Calculated properties

* Rh4Co4Hg4Al3Ga (P-43m): SOGGA (remark: doubtful: it includes the strain energy of another functional's geometry) energy of mixing ΔE_mix (reference states: RhCoHgAl and RhCoHgGa, both in space group F-43m) -0.969 meV/atom